Simulation summary

When the Si_Hf–Hᵢ complex in Hf1 O2 [#29] (charge 0, spin 1/2, about C1 symmetry, nucleus: O with 1 Si at 1.64 Å and 2 Hf at 2.12 to 2.23 Å, 1.64 Å from the atom with the most spin) is calculated with r²SCAN on HSE06 geometries (remark: this charge is never the stable one; the electron may be partly the host's own), the ¹⁷O quadrupolar coupling constant C_Q is 3.16 MHz and the site spin magnetisation (Voronoi-cell integration) is 0.030 electrons.